Calculated properties

F⁻ attack on an YF2(H2O)-OY(OH)2(H2O) cluster representing Y2O3 with Y–O bond rupture in aqueous medium, 3 further explicit waters, etchant at 1 mol/L, a path on which the metal first binds the new group | ωB97M-V/C-PCM//B3LYP-D4 (remark: this method missed its lab check; the change with temperature is unreliable; the metal has fewer neighbors than in many solids, so may react far more easily than its film; the metal may hold too few waters; ωB97M-V's barriers on metals are below measured ones; forms with a further bridge, which can be much lower, were left out) | log10 of the pseudo-first-order Eyring rate constant per bond in s⁻¹ at 80 °C and 1 mol/L etchant 3.8
breaking of the Si-O bond of Si(OH)2-O by H3PO4 under aqueous conditions in strained SiO2 modeled as the cyclic cluster Si(OH)2O(SiH2O)2, 3 further explicit waters, etchant at 1 mol/L, associative path | PBE0-D3(BJ)/SMD//B3LYP-D4 (remark: this method missed its lab check; the change with temperature is unreliable) | log10 of the pseudo-first-order Eyring rate constant per bond in s⁻¹ at 80 °C and 1 mol/L etchant 0.8 | log10 of the pseudo-first-order Eyring rate constant per bond in s⁻¹ at 160 °C and 1 mol/L etchant 0.9
aqueous oxidation of the Si-Si bond of Si(OSiH3)3-SiH3 (a cluster model of silicon under its native oxide) by HO2⁻, 3 further explicit waters, etchant at 1 mol/L, multistep oxidation | PBE0-D3(BJ)/SMD//B3LYP-D4 (remark: this method missed its lab check; the change with temperature is unreliable; rough, as its top isn't a saddle) | log10 of the pseudo-first-order Eyring rate constant per bond in s⁻¹ at 80 °C and 1 mol/L etchant 5.4
Si-C bond scission in Si(OH)3-CH3 (low-k SiCOH cluster model) by aqueous OH⁻ in the presence of N(CH3)4⁺, 3 further explicit waters, etchant at 1 mol/L, its parts already together, associative path | PBE0-D3(BJ)/SMD//B3LYP-D4 (remark: this method missed its lab check; the change with temperature is unreliable; B3LYP-D4 and ωB97M-V disagree, so the saddle may be misplaced) | decadic logarithm of the Eyring–Polanyi rate per bond in s⁻¹ at 80 °C with the pre-formed etchant complex at 1 mol dm⁻³ -6.6
the aqueous cleavage of the Zn-O bond of Zn(OH)(H2O)2-OZn(OH)(H2O)2 (a cluster model of an oxide of In, Ga, Zn or Sn, such as IGZO or ITO) by HBr, 3 further explicit waters, etchant at 1 mol/L, its parts already together, a path on which the metal first binds the new group | ωB97M-V/C-PCM//B3LYP-D4 (remark: this method missed its lab check; the change with temperature is unreliable; the metal has fewer neighbors than in many solids, so may react far more easily than its film; the metal may hold too few waters; ωB97M-V's barriers on metals are below measured ones; forms with a further bridge, which can be much lower, were left out) | decadic logarithm of the Eyring–Polanyi rate per bond in s⁻¹ at 80 °C with the pre-formed etchant complex at 1 mol dm⁻³ 8.5
H3PO4-mediated Si–N bond scission in the SiCN model cluster Si(CH3)(OH)2-NHSiH3 in water, 3 further explicit waters, etchant at 1 mol/L, associative path | PBE0-D3(BJ)/SMD//B3LYP-D4 (remark: this method missed its lab check; the change with temperature is unreliable; ωB97M-V's Si-N barriers are far below those from measured etch rates) | log10 of the pseudo-first-order Eyring rate constant per bond in s⁻¹ at 80 °C and 1 mol/L etchant 4.8 | log10 of the pseudo-first-order Eyring rate constant per bond in s⁻¹ at 160 °C and 1 mol/L etchant 4.2
aqueous Si-Si bond oxidation reaction SiH(SiH3)(OH)-SiH3 + H2O2 (cluster model of silicon), 3 further explicit waters, etchant at 1 mol/L, one-step oxidation | DLPNO-CCSD(T)/CBS//B3LYP-D4 plus ωB97M-V/SMD solvation (remark: this method missed its lab check; the change with temperature is unreliable; a lower path may exist) | log10 of the pseudo-first-order Eyring rate constant per bond in s⁻¹ at 80 °C and 1 mol/L etchant -4.5
aqueous cleavage of the Si-C bond of Si(OH)3-CH2OH (a cluster model of a low-k film, as made or after a plasma) by HF, 3 further explicit waters, etchant at 1 mol/L, associative path | ωB97M-V/C-PCM//B3LYP-D4 (remark: this method missed its lab check; the change with temperature is unreliable) | log10 of the pseudo-first-order Eyring rate constant per bond in s⁻¹ at 80 °C and 1 mol/L etchant -11.8
aqueous reaction of HF with SiF3–N(SiH3)2 (a molecular model of silicon nitride) to cleave the Si–N linkage, 3 further explicit waters, etchant at 1 mol/L, associative path | LC-ωPBE-D3(BJ)/SMD//B3LYP-D4 (remark: this method missed its lab check; the change with temperature is unreliable; ωB97M-V's Si-N barriers are far below those from measured etch rates) | log10 of the pseudo-first-order Eyring rate constant per bond in s⁻¹ at 80 °C and 1 mol/L etchant 6.1
aqueous-phase oxidation by the HO2⁻ anion of the Si–H bond in SiGe modeled as a Si(GeH3)(OH)2–H cluster, 3 further explicit waters, etchant at 1 mol/L, multistep oxidation | PBE0-D3(BJ)/SMD//B3LYP-D4 (remark: this method missed its lab check; the change with temperature is unreliable) | log10 of the pseudo-first-order Eyring rate constant per bond in s⁻¹ at 80 °C and 1 mol/L etchant 5.2
OH⁻ attack on the germanium model cluster GeH(GeH3)2-H in water with cleavage of the Ge–H bond, 4 further explicit waters, etchant at 1 mol/L, direct path with no adduct | LC-ωPBE-D3(BJ)/SMD//B3LYP-D4 (remark: this method missed its lab check; the change with temperature is unreliable; ωB97M-V's barriers for Ge and SiGe are far above those from measured etch rates) | log10 of the pseudo-first-order Eyring rate constant per bond in s⁻¹ at 80 °C and 1 mol/L etchant -6.9
F⁻ attack on a Si(NH2)3-N(CH3)SiH3 cluster representing SiCN with Si–N bond rupture in aqueous medium, 3 further explicit waters, etchant at 1 mol/L, associative path | PBE0-D3(BJ)/SMD//B3LYP-D4 (remark: this method missed its lab check; the change with temperature is unreliable; ωB97M-V's Si-N barriers are far below those from measured etch rates) | log10 of the pseudo-first-order Eyring rate constant per bond in s⁻¹ at 80 °C and 1 mol/L etchant 0.0
water attack facilitated by NH3(aq) on the SiN_x model cluster Si(NH2)3-N(SiH3)2 with rupture of the Si–N bond, 3 further explicit waters, etchant at 1 mol/L, associative path | LC-ωPBE-D3(BJ)/SMD//B3LYP-D4 (remark: this method missed its lab check; the change with temperature is unreliable; ωB97M-V's Si-N barriers are far below those from measured etch rates) | log10 of the pseudo-first-order Eyring rate constant per bond in s⁻¹ at 80 °C and 1 mol/L etchant 0.9
breaking of the Si-O bond in Si(OH)3-OB(OH)3⁻ (a model cluster for borosilicate glass) by HF2⁻ in aqueous solution, 3 further explicit waters, etchant at 1 mol/L, associative path | ωB97M-V/C-PCM//B3LYP-D4 (remark: this method missed its lab check; the change with temperature is unreliable; continuum solvation is poor at so high a charge) | log10 of the pseudo-first-order Eyring rate constant per bond in s⁻¹ at 80 °C and 1 mol/L etchant 2.7
the aqueous oxidation of the Si-Sn bond of SiH2(OH)-SnH3 (a cluster model of SiGeSn) by HO2⁻, 3 further explicit waters, etchant at 1 mol/L, multistep oxidation | PBE0-D3(BJ)/SMD//B3LYP-D4 (remark: this method missed its lab check; the change with temperature is unreliable) | log10 of the pseudo-first-order Eyring rate constant per bond in s⁻¹ at 80 °C and 1 mol/L etchant 6.9
Si–Si oxidation reaction between the HO2⁻ anion and the SiH2(OH)–SiH3 molecular cluster model of silicon in water, 3 further explicit waters, etchant at 1 mol/L, multistep oxidation | PBE0-D3(BJ)/SMD//B3LYP-D4 (remark: this method missed its lab check; the change with temperature is unreliable) | log10 of the pseudo-first-order Eyring rate constant per bond in s⁻¹ at 80 °C and 1 mol/L etchant 7.7
water-induced Si–Ge bond scission in aqueous SiH2(GeH3)-GeH3 (a molecular model of SiGe), 3 further explicit waters, in pure water, associative path | ωB97M-V/C-PCM//B3LYP-D4 (remark: this method missed its lab check; the change with temperature is unreliable; ωB97M-V's barriers for Ge and SiGe are far above those from measured etch rates) | log10 k (Eyring, per bond, k in s⁻¹, 80 °C, pure water) -7.7 | log10 k (Eyring, per bond, k in s⁻¹, 160 °C, pure water) -5.4
cleavage of the B–O bond in the borosilicate glass model cluster B(OH)2-OSi(OH)3 by aqueous NH3, 3 further explicit waters, etchant at 1 mol/L, associative path | LC-ωPBE-D3(BJ)/SMD//B3LYP-D4 (remark: this method missed its lab check; the change with temperature is unreliable) | log10 of the pseudo-first-order Eyring rate constant per bond in s⁻¹ at 80 °C and 1 mol/L etchant -3.1
aqueous reaction in which water splits the Si-O bond of the Al-silicate cluster Si(OH)3-OAl(OH)2(H2O), 3 further explicit waters, in pure water, associative path | PBE0-D3(BJ)/SMD//B3LYP-D4 (remark: this method missed its lab check; the change with temperature is unreliable; the metal has fewer neighbors than in many solids, so may react far more easily than its film; the metal may hold too few waters; forms with a further bridge, which can be much lower, were left out) | log10 k (Eyring, per bond, k in s⁻¹, 80 °C, pure water) 0.3 | log10 k (Eyring, per bond, k in s⁻¹, 160 °C, pure water) 2.4
the aqueous cleavage of the Si-N bond of Si(CH3)(NH2)2-NHSiH3 (a cluster model of SiCN) by water (helped by H3PO4), 3 further explicit waters, etchant at 1 mol/L, associative path | r²SCAN-D4/SMD//B3LYP-D4 (remark: this method missed its lab check; the change with temperature is unreliable; probably overstates the barrier, as another protonated group would leave first; ωB97M-V's Si-N barriers are far below those from measured etch rates) | log10 of the pseudo-first-order Eyring rate constant per bond in s⁻¹ at 80 °C and 1 mol/L etchant 7.2 | log10 of the pseudo-first-order Eyring rate constant per bond in s⁻¹ at 160 °C and 1 mol/L etchant 7.8
Si–O cleavage reaction of Si(OH)3-OH with NH2O⁻ (solvent: water), 3 further explicit waters, etchant at 1 mol/L, associative path | LC-ωPBE-D3(BJ)/SMD//B3LYP-D4 (remark: this method missed its lab check; the change with temperature is unreliable) | log10 of the pseudo-first-order Eyring rate constant per bond in s⁻¹ at 80 °C and 1 mol/L etchant 1.1
aqueous cleavage of the Si-O bond of Si(OH)3-OSO2OH (a cluster model of SiO2 in sulfuric acid) by acid hydrolysis with H3O⁺, 3 further explicit waters, etchant at 1 mol/L, associative path | ωB97M-V/C-PCM//B3LYP-D4 (remark: this method missed its lab check; the change with temperature is unreliable; probably too high, as the hydronium must stay beside the bond) | log10 of the pseudo-first-order Eyring rate constant per bond in s⁻¹ at 80 °C and 1 mol/L etchant 3.8 | log10 of the pseudo-first-order Eyring rate constant per bond in s⁻¹ at 160 °C and 1 mol/L etchant 3.4
water attack on Si(CH3)3-OSi(CH3)3 with Si–O bond rupture under aqueous conditions, 3 further explicit waters, in pure water, direct path with no adduct | r²SCAN-D4/SMD//B3LYP-D4 (remark: this method missed its lab check; the change with temperature is unreliable) | log10 k (Eyring, per bond, k in s⁻¹, 80 °C, pure water) -10.9 | log10 k (Eyring, per bond, k in s⁻¹, 160 °C, pure water) -8.4
H2F3⁻-induced splitting of Si(OSiH3)(OH)2-OSiH3 (SiO2 model cluster) at its Si–O bond under aqueous conditions, 3 further explicit waters, etchant at 1 mol/L, associative path | LC-ωPBE-D3(BJ)/SMD//B3LYP-D4 (remark: this method missed its lab check; the change with temperature is unreliable) | log10 of the pseudo-first-order Eyring rate constant per bond in s⁻¹ at 80 °C and 1 mol/L etchant 2.0